Relaxed structures from a DFT study of a C vacancy near the interface of nitrided SiO2 on the polar faces of 4H-SiC

They can include metastable forms and reference structures, such as a clean host or a free molecule. Learned potentials proposed many of the starting structures, and made any amorphous part.

A periodic cell (C82H3N13O62Si122, charge -3, net moment 1 μB), relaxed in r2SCAN:
282
Lattice="11.0972 0 0 -0.4268 11.089 0 -0.4669 -0.38 26.8402" pbc="T T T"
C 8.005 0.702 0.538
C 2.035 2.062 0.718
C 3.302 7.295 0.702
C 0.222 7.951 0.697
C 10.138 2.948 0.8
C 6.356 6.521 0.763
N 5.017 1.393 0.905
C 1.233 5.059 0.863
N 8.391 8.793 0.887
N 5.421 9.563 0.85
N 2.469 10.254 0.934
N 10.562 10.971 0.895
N 7.108 3.613 0.964
N 4.208 4.295 0.967
N 9.271 5.83 0.998
Si 9.743 1.142 1.31
Si 5.044 7.858 1.285
Si 2.012 8.556 1.341
Si 10.062 9.292 1.31
Si 7.111 10.023 1.264
Si 1.591 0.322 1.374
Si 6.699 1.893 1.36
Si 3.774 2.596 1.362
Si 0.772 3.338 1.433
Si 8.791 4.138 1.445
Si 5.861 4.784 1.442
Si 2.96 5.524 1.434
Si 8.069 7.084 1.41
Si 4.173 10.768 1.369
Si -0.14 6.25 1.48
C 1.597 0.384 3.25
C 9.703 1.136 3.214
C 6.732 1.87 3.239
C 5.015 7.779 3.196
C 2.014 8.502 3.229
C 10.149 9.242 3.214
C 7.156 10.032 3.18
C 4.166 10.741 3.244
C 3.732 2.599 3.251
C 0.764 3.339 3.294
C 8.852 4.094 3.304
C 5.874 4.836 3.3
C 2.898 5.57 3.295
C -0.102 6.296 3.324
C 7.998 7.059 3.279
Si 6.308 0.149 3.853
Si 3.309 0.875 3.885
Si 0.321 1.606 3.89
Si 8.428 2.361 3.889
Si 5.451 3.096 3.9
Si 2.474 3.834 3.915
Si 10.565 4.571 3.926
Si 7.576 5.332 3.924
Si 4.603 6.067 3.905
Si 1.611 6.795 3.911
Si 9.708 7.547 3.914
Si 6.727 8.305 3.863
Si 3.731 9.015 3.86
Si 0.747 9.745 3.881
Si 8.863 10.486 3.853
C 6.326 0.147 5.743
C 3.323 0.881 5.769
C 0.331 1.613 5.778
C 8.446 2.357 5.784
C 5.458 3.097 5.785
C 2.471 3.84 5.793
C 10.575 4.581 5.805
C 7.582 5.33 5.804
C 4.603 6.066 5.788
C 1.616 6.801 5.8
C 9.716 7.546 5.8
C 6.722 8.287 5.768
C 3.744 9.008 5.757
C 0.761 9.743 5.778
C 8.871 10.485 5.758
Si 1.623 0.377 6.41
Si 9.724 1.113 6.405
Si 6.737 1.861 6.411
Si 3.75 2.603 6.411
Si 0.759 3.342 6.413
Si 8.859 4.091 6.412
Si 5.874 4.827 6.424
Si 2.899 5.568 6.421
Si -0.097 6.317 6.423
Si 8.004 7.057 6.424
Si 5.018 7.787 6.418
Si 2.047 8.527 6.438
Si 10.153 9.267 6.426
Si 7.158 10.005 6.404
Si 4.194 10.74 6.373
C 4.231 10.747 8.212
C 1.634 0.378 8.281
C 9.726 1.104 8.286
C 6.736 1.868 8.296
C 3.749 2.606 8.279
C 0.752 3.348 8.289
C 8.85 4.1 8.284
C 5.867 4.824 8.31
C 2.897 5.561 8.298
C -0.102 6.33 8.302
C 8.006 7.053 8.315
C 5.012 7.774 8.299
C 2.056 8.528 8.329
C 10.159 9.271 8.321
C 7.159 9.994 8.294
Si 8.008 0.627 8.933
Si 5.015 1.36 8.939
Si 2.051 2.09 8.903
Si 10.113 2.843 8.873
Si 7.147 3.592 8.937
Si 1.182 5.102 8.903
Si 9.294 5.819 8.94
Si 6.291 6.553 8.948
Si 8.442 8.784 8.949
Si 5.435 9.499 8.947
Si -0.051 -0.097 8.957
Si 4.16 4.32 8.954
Si 3.31 7.279 8.975
Si 0.351 8.052 8.977
Si 2.573 10.28 8.968
C 10.081 2.838 10.723
C 7.991 0.622 10.826
C 4.932 1.325 10.801
C 2.022 2.137 10.754
C 7.131 3.578 10.83
C 1.162 5.117 10.768
C 9.291 5.813 10.844
C 6.293 6.536 10.844
C 8.425 8.794 10.845
C 5.339 9.468 10.815
C -0.021 -0.09 10.867
C 4.154 4.313 10.865
C 3.303 7.2 10.873
C 0.351 8.066 10.89
Si 0.718 3.353 11.171
Si 3.509 10.546 11.319
Si 9.73 1.134 11.437
Si 6.635 1.823 11.412
Si 3.709 2.571 11.444
Si 8.856 4.063 11.434
Si 7.999 7.057 11.437
Si 7.041 9.996 11.43
Si 5.865 4.813 11.469
Si 2.852 5.517 11.495
Si -0.091 6.311 11.496
Si 4.984 7.759 11.472
Si 10.157 9.3 11.489
Si 1.719 0.455 11.61
Si 2.12 8.514 11.589
C 0.704 3.322 12.9
C 9.693 1.167 13.336
C 6.639 1.865 13.292
C 7.985 7.055 13.312
C 7.068 10.004 13.328
C 3.659 2.592 13.382
C 8.873 4.044 13.361
C 5.886 4.822 13.396
C 2.809 5.487 13.448
C 4.948 7.716 13.417
C 10.098 9.311 13.413
C 4.032 10.68 13.367
C -0.148 6.248 13.459
C 1.937 8.431 13.489
C 1.526 0.442 13.628
Si 6.162 0.131 13.887
Si 0.315 1.842 13.947
Si 8.361 2.343 13.899
Si 2.191 3.724 13.901
Si -0.403 4.385 13.907
Si 7.638 5.325 13.921
Si 8.767 10.547 13.929
Si 3.294 0.865 14.04
Si 5.39 3.112 13.971
Si 4.537 5.963 14.047
Si 9.662 7.579 13.963
Si 6.67 8.263 13.96
Si 3.658 8.976 13.965
Si 1.542 6.703 14.118
Si 0.702 9.74 14.118
C 0.692 3.336 15.221
H 6.706 8.258 15.445
O 8.342 2.177 15.551
O 7.92 5.447 15.551
O 3.512 8.865 15.616
O 8.516 10.72 15.577
N 6.254 0.392 15.667
O 3.598 0.995 15.684
O 4.553 5.687 15.706
N 9.504 7.754 15.692
N 5.367 3.099 15.752
N 1.598 6.733 15.918
N 0.737 9.394 15.882
Si 7.872 0.734 16.153
Si 5.04 1.459 16.284
H 0.674 3.326 16.312
Si 2.132 8.377 16.305
Si 8.953 6.312 16.441
Si 4.997 4.486 16.715
Si -0.624 8.742 16.727
O 10.299 5.42 16.779
Si 0.571 6.222 17.214
O 7.88 0.846 17.746
O 6.096 5.15 17.738
O 3.897 3.927 17.829
O 8.177 6.783 17.759
O -0.01 7.65 17.782
O 9.737 9.667 17.847
O 4.922 1.519 17.919
O 2.569 8.355 17.855
Si 6.838 6.341 18.524
Si 3.987 2.58 18.733
O 1.129 5.627 18.651
O 5.905 7.659 18.71
O 0.253 0.652 18.824
O 2.505 1.969 18.941
Si 7.59 0.381 19.246
Si 9.982 10.47 19.215
O 6.003 10.329 19.33
Si 2.438 8.832 19.366
O 2.037 10.4 19.358
Si 1.704 0.729 19.544
O 8.975 -0.227 19.783
Si 5.502 8.831 19.751
O 7.403 5.819 19.946
Si 0.651 6.371 20.042
O 3.914 8.786 20.025
O 7.373 1.731 20.112
O 10.108 6.221 20.137
O 1.405 7.83 20.133
O 4.585 2.795 20.218
O -0.408 9.821 20.567
O 8.897 3.882 20.838
Si 8.773 5.514 20.752
O 1.412 0.869 21.15
O 6.202 8.443 21.15
Si 7.886 2.7 21.315
O 1.155 5.64 21.406
Si 5.101 2.612 21.733
Si 0.198 10.689 21.822
O 6.521 3.387 21.879
O 7.612 10.397 22.149
O 5.434 1.076 22.153
O 8.553 6.104 22.23
O 8.615 1.824 22.469
Si 6.603 9.196 22.507
O 3.964 3.12 22.746
O 10.519 0.076 22.765
O 1.255 9.924 22.785
Si 8.956 0.327 22.996
Si 1.268 5.782 23.009
O 5.321 9.82 23.257
O 2.321 6.926 23.438
O 7.328 8.141 23.445
Si 5.288 0.248 23.543
Si 7.719 6.587 23.506
O 1.817 4.374 23.552
O 6.387 5.683 23.667
O -0.122 6.13 23.737
O 3.721 0.231 23.853
Si 3.17 3.659 24.041
Si 2.035 10.369 24.149
O 8.607 0.003 24.553
O 4.58 7.311 24.633
O 6.152 0.882 24.771
O 4.189 4.678 24.769
Si 5.285 5.861 24.831
O 8.626 6.525 24.816
Si 2.987 7.524 24.782
O 2.581 9.064 24.898
O 1.503 0.136 25.109
O 2.642 2.523 25.054
Si 10.119 6.047 25.119
O -0.05 2.154 25.199
O 8.288 2.361 25.328
O 9.986 4.459 25.443
Si 7.614 0.865 25.533
Si 1.421 1.65 25.7
Si 9.744 2.905 25.837
O 2.54 6.713 26.111
O -0.287 7.149 26.115
O 6.118 5.885 26.198
H 0.811 4.689 26.613

A periodic cell (C82H3N13O62Si122, charge -3, net moment 1 μB), relaxed in r2SCAN:
282
Lattice="11.0972 0 0 -0.4268 11.089 0 -0.4669 -0.38 26.8402" pbc="T T T"
C 7.976 0.713 0.534
C 2.008 2.075 0.714
C 3.276 7.307 0.702
C 0.196 7.964 0.692
C 10.112 2.961 0.794
C 6.328 6.535 0.766
N 4.987 1.404 0.903
C 1.207 5.075 0.855
N 8.357 8.806 0.887
N 5.39 9.574 0.852
N 2.441 10.266 0.932
N 10.532 10.984 0.888
N 7.076 3.623 0.964
N 4.179 4.307 0.967
N 9.239 5.844 0.996
Si 9.712 1.154 1.301
Si 5.014 7.871 1.29
Si 1.984 8.568 1.338
Si 10.03 9.304 1.3
Si 7.078 10.036 1.265
Si 1.562 0.335 1.366
Si 6.669 1.902 1.357
Si 3.745 2.608 1.359
Si 0.746 3.354 1.423
Si 8.761 4.15 1.439
Si 5.831 4.797 1.442
Si 2.932 5.537 1.434
Si 8.037 7.097 1.412
Si 4.143 10.779 1.368
Si -0.17 6.263 1.473
C 1.564 0.398 3.24
C 9.665 1.147 3.2
C 6.697 1.877 3.24
C 3.703 2.612 3.248
C 4.982 7.794 3.204
C 1.983 8.513 3.226
C 10.112 9.252 3.203
C 7.117 10.045 3.186
C 4.132 10.752 3.245
C 0.736 3.357 3.281
C 8.819 4.105 3.297
C 5.843 4.85 3.3
C 2.87 5.583 3.295
C -0.133 6.308 3.316
C 7.964 7.071 3.28
Si 8.826 10.497 3.847
Si 6.266 0.16 3.866
Si 3.279 0.888 3.879
Si 0.281 1.625 3.864
Si 8.392 2.372 3.881
Si 5.422 3.11 3.898
Si 2.446 3.848 3.912
Si 10.534 4.582 3.915
Si 7.546 5.343 3.923
Si 4.572 6.082 3.91
Si 1.578 6.805 3.905
Si 9.674 7.555 3.906
Si 6.694 8.316 3.869
Si 3.696 9.031 3.868
Si 0.709 9.755 3.863
C 0.278 1.638 5.736
C 6.269 0.156 5.773
C 3.285 0.897 5.763
C 8.406 2.365 5.774
C 5.432 3.112 5.782
C 2.444 3.855 5.792
C 10.542 4.587 5.793
C 7.552 5.339 5.804
C 4.573 6.084 5.799
C 1.579 6.808 5.794
C 9.679 7.548 5.788
C 6.685 8.299 5.777
C 3.701 9.025 5.775
C 0.714 9.752 5.751
C 8.826 10.494 5.751
Si 1.559 0.404 6.343
Si 9.684 1.126 6.386
Si 6.704 1.874 6.416
Si 3.728 2.618 6.404
Si 0.729 3.35 6.398
Si 8.83 4.095 6.406
Si 5.846 4.84 6.428
Si 2.867 5.585 6.425
Si -0.134 6.317 6.414
Si 7.971 7.065 6.425
Si 4.981 7.808 6.432
Si 1.992 8.537 6.424
Si 10.109 9.269 6.407
Si 7.117 10.017 6.415
Si 4.13 10.756 6.413
C 1.537 0.424 8.168
C 9.685 1.114 8.26
C 6.71 1.877 8.306
C 3.745 2.626 8.27
C 0.735 3.353 8.271
C 8.831 4.095 8.278
C 5.845 4.84 8.317
C 2.869 5.59 8.306
C -0.139 6.315 8.289
C 7.972 7.057 8.318
C 4.974 7.806 8.326
C 1.981 8.539 8.312
C 10.108 9.261 8.29
C 7.109 10.011 8.312
C 4.122 10.763 8.302
Si -0.11 -0.103 8.919
Si 7.994 0.642 8.943
Si 2.045 2.09 8.864
Si 10.106 2.838 8.867
Si 7.135 3.605 8.941
Si 1.157 5.096 8.901
Si 9.263 5.81 8.938
Si 8.403 8.789 8.95
Si 2.355 10.318 8.914
Si 5.001 1.39 8.956
Si 4.136 4.344 8.957
Si 6.258 6.571 8.956
Si 3.257 7.325 8.978
Si 0.28 8.028 8.966
Si 5.383 9.535 8.97
C 2.121 1.985 10.696
C 10.124 2.812 10.715
C 8.039 0.636 10.841
C 7.163 3.615 10.836
C 1.168 5.061 10.762
C 9.26 5.784 10.837
C 8.391 8.783 10.847
C -0.44 10.927 10.791
C 5.069 1.436 10.851
C 4.145 4.353 10.869
C 6.254 6.572 10.852
C 3.228 7.343 10.889
C 0.221 7.95 10.872
C 5.345 9.543 10.877
Si 2.131 -0.142 11.116
Si 0.801 3.23 11.15
Si 9.827 1.093 11.429
Si 8.895 4.045 11.432
Si 7.985 7.049 11.442
Si 6.754 1.887 11.454
Si 3.707 2.589 11.467
Si 5.867 4.833 11.477
Si 2.831 5.569 11.494
Si -0.127 6.234 11.491
Si 4.947 7.797 11.504
Si 10.13 9.28 11.473
Si 7.098 10.02 11.466
Si 1.854 8.567 11.585
Si 4.069 10.864 11.559
C 0.78 3.27 12.88
C 9.777 1.145 13.333
C 6.726 1.877 13.335
C 8.011 7.045 13.315
C 3.712 2.588 13.408
C 8.93 4.034 13.354
C 5.918 4.827 13.395
C 2.837 5.494 13.437
C 4.972 7.727 13.433
C 10.141 9.292 13.412
C 7.134 10.005 13.364
C -0.119 6.221 13.452
C 1.957 8.447 13.481
C 4.17 10.718 13.471
C 1.621 0.388 13.832
Si 0.432 1.776 13.93
Si 8.463 2.337 13.917
Si 2.239 3.716 13.899
Si -0.337 4.344 13.888
Si 7.679 5.309 13.917
Si 8.849 10.538 13.946
Si 6.289 0.153 13.987
Si 5.447 3.117 13.989
Si 4.562 5.962 14.046
Si 9.699 7.563 13.962
Si 6.71 8.259 13.974
Si 3.683 8.979 13.979
Si 3.331 0.87 14.126
Si 1.571 6.697 14.112
Si 0.739 9.756 14.162
C 0.75 3.327 15.2
O 7.943 5.415 15.549
H 6.728 8.245 15.459
O 8.477 2.19 15.571
O 3.502 8.881 15.617
O 8.62 10.721 15.601
N 6.391 0.424 15.742
O 3.737 1.011 15.748
O 4.572 5.688 15.703
N 9.525 7.718 15.695
N 5.457 3.124 15.769
N 1.626 6.707 15.914
N 0.741 9.339 15.924
Si 8.015 0.758 16.199
Si 5.167 1.493 16.335
H 0.731 3.336 16.29
Si 2.138 8.353 16.321
Si 8.989 6.268 16.435
Si 5.027 4.498 16.72
O 10.334 5.375 16.765
Si -0.614 8.696 16.753
Si 0.6 6.181 17.211
O 8.025 0.883 17.79
O 3.915 3.923 17.814
O 6.104 5.17 17.754
O 8.229 6.736 17.764
O 0.005 7.595 17.799
O 2.612 8.3 17.86
O 9.735 9.605 17.886
O 5.044 1.57 17.969
Si 6.875 6.349 18.526
Si 4.03 2.593 18.74
O 1.152 5.59 18.656
O 5.974 7.69 18.684
O 0.299 0.603 18.805
O 2.568 1.925 18.922
Si 10.014 10.439 19.227
Si 7.658 0.398 19.27
O 6.061 10.351 19.312
Si 2.488 8.801 19.364
O 2.08 10.366 19.351
Si 1.749 0.695 19.526
Si 5.558 8.851 19.731
O 9.028 -0.224 19.831
O 7.418 5.831 19.958
Si 0.675 6.357 20.038
O 3.972 8.782 20.009
O 7.409 1.74 20.14
O 10.129 6.226 20.146
O 1.456 7.803 20.136
O 4.587 2.852 20.234
O -0.368 9.791 20.575
Si 8.789 5.533 20.764
O 8.911 3.903 20.869
O 1.444 0.849 21.13
O 6.26 8.462 21.13
Si 7.904 2.716 21.343
O 1.165 5.627 21.41
Si 5.105 2.635 21.743
Si 0.22 10.683 21.818
O 6.533 3.393 21.903
O 5.417 1.088 22.139
O 8.555 6.141 22.234
O 7.607 10.431 22.175
O 8.64 1.847 22.498
Si 6.608 9.215 22.5
O 10.534 0.084 22.749
O 3.97 3.135 22.763
O 1.266 9.924 22.796
Si 8.978 0.345 23.01
Si 1.265 5.789 23.01
O 5.296 9.821 23.214
O 2.307 6.944 23.44
Si 5.28 0.25 23.522
Si 7.712 6.612 23.508
O 7.316 8.166 23.457
O 1.817 4.389 23.57
O 6.382 5.704 23.668
O -0.13 6.135 23.733
O 3.72 0.243 23.864
Si 3.169 3.672 24.054
Si 2.034 10.38 24.16
O 8.639 0.021 24.571
O 4.568 7.324 24.631
O 6.16 0.867 24.746
O 4.189 4.689 24.783
Si 5.279 5.878 24.832
O 8.618 6.546 24.819
Si 2.976 7.537 24.784
O 2.576 9.078 24.916
O 1.493 0.151 25.108
O 2.633 2.534 25.061
Si 10.108 6.059 25.112
O -0.068 2.169 25.194
O 8.264 2.376 25.328
O 9.964 4.472 25.44
Si 7.61 0.87 25.527
Si 1.403 1.665 25.696
Si 9.722 2.918 25.83
O 2.528 6.72 26.111
O -0.297 7.16 26.11
O 6.106 5.911 26.202
H 0.792 4.709 26.606

A periodic cell (C82H3N13O62Si122, charge -2), relaxed in r2SCAN:
282
Lattice="11.0972 0 0 -0.4268 11.089 0 -0.4669 -0.38 26.8402" pbc="T T T"
C 8.004 0.707 0.538
C 2.043 2.064 0.713
C 3.304 7.294 0.695
C 0.226 7.954 0.691
C 10.146 2.945 0.796
C 6.358 6.524 0.757
N 5.025 1.385 0.913
C 1.233 5.064 0.86
N 8.398 8.789 0.879
N 5.426 9.57 0.856
N 2.469 10.255 0.932
N 10.562 10.975 0.892
N 7.115 3.618 0.96
N 4.213 4.293 0.964
N 9.271 5.831 1
Si 9.748 1.139 1.314
Si 5.047 7.859 1.288
Si 2.013 8.557 1.338
Si 10.066 9.294 1.306
Si 7.125 10.009 1.257
Si 1.595 0.328 1.368
Si 6.7 1.913 1.352
Si 3.779 2.596 1.365
Si 0.781 3.339 1.431
Si 8.795 4.144 1.438
Si 5.862 4.784 1.44
Si 2.962 5.521 1.431
Si 8.07 7.082 1.409
Si 4.16 10.764 1.363
Si -0.138 6.257 1.475
C 1.599 0.384 3.245
C 9.704 1.139 3.209
C 6.734 1.867 3.231
C 3.733 2.599 3.25
C 5.015 7.777 3.192
C 2.013 8.503 3.225
C 10.149 9.245 3.211
C 7.155 10.032 3.173
C 4.167 10.74 3.238
C 0.765 3.341 3.289
C 8.853 4.096 3.297
C 5.877 4.834 3.297
C 2.902 5.57 3.289
C -0.098 6.295 3.317
C 8.003 7.062 3.276
Si 6.308 0.148 3.868
Si 3.309 0.877 3.89
Si 0.322 1.611 3.893
Si 8.431 2.359 3.896
Si 5.448 3.095 3.903
Si 2.473 3.835 3.918
Si 10.568 4.57 3.933
Si 7.577 5.335 3.93
Si 4.603 6.067 3.91
Si 1.613 6.794 3.919
Si 9.713 7.546 3.918
Si 6.721 8.303 3.865
Si 3.733 9.011 3.865
Si 0.746 9.745 3.886
Si 8.862 10.492 3.855
C 6.32 0.147 5.744
C 3.318 0.88 5.767
C 0.325 1.613 5.773
C 8.44 2.358 5.782
C 5.454 3.097 5.782
C 2.466 3.84 5.789
C 10.57 4.581 5.803
C 7.578 5.331 5.802
C 4.599 6.064 5.787
C 1.612 6.8 5.798
C 9.712 7.546 5.796
C 6.718 8.286 5.763
C 3.739 9.008 5.754
C 0.756 9.743 5.775
C 8.865 10.484 5.753
Si 1.618 0.377 6.415
Si 9.719 1.113 6.407
Si 6.732 1.862 6.418
Si 3.746 2.603 6.415
Si 0.755 3.342 6.417
Si 8.855 4.092 6.418
Si 5.87 4.827 6.43
Si 2.895 5.567 6.426
Si -0.101 6.317 6.428
Si 8.001 7.058 6.429
Si 5.013 7.787 6.421
Si 2.043 8.527 6.443
Si 10.149 9.268 6.43
Si 7.154 10.004 6.409
Si 4.187 10.739 6.38
C 4.226 10.747 8.212
C 1.629 0.379 8.277
C 9.722 1.104 8.281
C 6.732 1.868 8.295
C 3.745 2.606 8.276
C 0.748 3.348 8.285
C 8.846 4.1 8.283
C 5.863 4.824 8.308
C 2.894 5.561 8.296
C -0.105 6.33 8.3
C 8.003 7.054 8.312
C 5.009 7.774 8.296
C 2.051 8.527 8.325
C 10.155 9.271 8.318
C 7.155 9.994 8.291
Si 8.004 0.627 8.936
Si 5.011 1.359 8.943
Si 2.048 2.089 8.905
Si 10.11 2.842 8.875
Si 7.144 3.592 8.941
Si 1.179 5.102 8.905
Si 9.291 5.819 8.944
Si -0.054 -0.097 8.96
Si 4.157 4.32 8.958
Si 6.287 6.553 8.951
Si 3.306 7.279 8.977
Si 0.348 8.052 8.98
Si 8.439 8.784 8.952
Si 5.431 9.499 8.95
Si 2.567 10.28 8.972
C 10.079 2.838 10.72
C 7.989 0.622 10.823
C 4.93 1.326 10.8
C 2.02 2.136 10.751
C 7.129 3.579 10.829
C 1.16 5.118 10.766
C 9.289 5.813 10.842
C 6.29 6.536 10.842
C 8.422 8.794 10.843
C 5.337 9.468 10.813
C -0.024 -0.09 10.865
C 4.151 4.313 10.863
C 3.3 7.2 10.871
C 0.348 8.066 10.887
Si 0.716 3.353 11.171
Si 3.511 10.549 11.331
Si 9.728 1.134 11.439
Si 6.633 1.823 11.415
Si 3.707 2.571 11.447
Si 8.854 4.062 11.437
Si 7.996 7.057 11.439
Si 7.039 9.997 11.432
Si 5.863 4.813 11.472
Si 2.85 5.518 11.498
Si -0.093 6.312 11.499
Si 4.981 7.759 11.475
Si 10.155 9.3 11.491
Si 1.718 0.455 11.613
Si 2.119 8.516 11.589
C 0.701 3.323 12.899
C 9.691 1.167 13.335
C 6.637 1.865 13.291
C 7.983 7.056 13.311
C 7.066 10.004 13.326
C 3.657 2.592 13.38
C 8.871 4.043 13.36
C 5.884 4.822 13.394
C 2.808 5.487 13.446
C 4.946 7.717 13.415
C 10.096 9.311 13.411
C 4.031 10.681 13.364
C -0.15 6.248 13.457
C 1.936 8.431 13.485
C 1.525 0.441 13.625
Si 6.161 0.132 13.888
Si 0.313 1.842 13.947
Si 8.359 2.343 13.9
Si 2.189 3.724 13.901
Si -0.405 4.385 13.908
Si 7.636 5.326 13.922
Si 8.765 10.546 13.93
Si 3.292 0.866 14.042
Si 5.388 3.112 13.972
Si 4.536 5.963 14.048
Si 9.661 7.58 13.964
Si 6.668 8.264 13.961
Si 3.657 8.976 13.966
Si 1.541 6.704 14.118
Si 0.7 9.739 14.119
C 0.69 3.335 15.219
H 6.703 8.26 15.445
O 8.341 2.176 15.55
O 7.92 5.446 15.549
O 3.51 8.867 15.614
O 8.514 10.719 15.576
N 6.253 0.392 15.665
O 3.597 0.994 15.682
O 4.553 5.687 15.704
N 9.502 7.754 15.691
N 5.365 3.099 15.75
N 1.599 6.734 15.914
N 0.735 9.394 15.88
Si 7.871 0.734 16.154
Si 5.039 1.459 16.284
H 0.673 3.324 16.309
Si 2.131 8.378 16.306
Si 8.955 6.309 16.441
Si 4.997 4.487 16.716
Si -0.625 8.742 16.727
O 10.302 5.418 16.772
Si 0.572 6.221 17.211
O 7.878 0.845 17.746
O 6.097 5.149 17.738
O 3.896 3.927 17.828
O 8.182 6.777 17.762
O -0.008 7.648 17.78
O 9.736 9.666 17.848
O 4.922 1.519 17.919
O 2.57 8.353 17.854
Si 6.841 6.339 18.525
O 1.132 5.625 18.646
Si 3.987 2.582 18.732
O 5.911 7.658 18.711
O 0.256 0.649 18.828
O 2.506 1.969 18.945
Si 7.591 0.38 19.247
Si 9.982 10.469 19.214
O 6.005 10.328 19.337
Si 2.442 8.829 19.366
O 2.04 10.397 19.361
Si 1.708 0.727 19.545
O 8.978 -0.223 19.786
Si 5.503 8.828 19.75
O 7.406 5.817 19.949
Si 0.657 6.369 20.037
O 3.916 8.781 20.026
O 7.373 1.73 20.116
O 10.115 6.219 20.139
O 1.408 7.828 20.134
O 4.587 2.799 20.217
O -0.411 9.816 20.569
Si 8.778 5.513 20.748
O 8.902 3.881 20.843
O 1.417 0.862 21.154
O 6.2 8.44 21.154
Si 7.889 2.7 21.314
O 1.165 5.635 21.402
Si 5.106 2.614 21.727
Si 0.199 10.684 21.819
O 6.525 3.385 21.885
O 5.43 1.075 22.153
O 8.561 6.102 22.23
O 7.613 10.396 22.153
O 8.616 1.825 22.475
Si 6.604 9.195 22.504
O 3.972 3.122 22.749
O 10.525 0.075 22.771
O 1.25 9.915 22.79
Si 8.961 0.327 22.988
Si 1.279 5.779 23
O 5.325 9.819 23.265
O 2.339 6.917 23.437
O 7.329 8.144 23.45
Si 5.284 0.246 23.536
Si 7.724 6.591 23.498
O 1.82 4.373 23.561
O 6.392 5.686 23.668
O -0.107 6.136 23.737
O 3.72 0.224 23.862
Si 3.179 3.662 24.038
Si 2.032 10.361 24.147
O 8.611 0.009 24.555
O 4.588 7.316 24.663
O 6.143 0.884 24.774
O 4.194 4.681 24.777
Si 5.292 5.861 24.829
O 8.631 6.528 24.815
Si 2.991 7.523 24.779
O 2.572 9.058 24.909
O 1.507 0.133 25.117
O 2.655 2.526 25.061
Si 10.124 6.053 25.105
O -0.043 2.161 25.203
O 8.287 2.365 25.337
Si 7.608 0.869 25.514
O 9.99 4.466 25.452
Si 1.431 1.651 25.687
Si 9.746 2.91 25.825
O 2.541 6.708 26.113
O -0.283 7.152 26.115
O 6.129 5.877 26.2
H 0.81 4.692 26.611
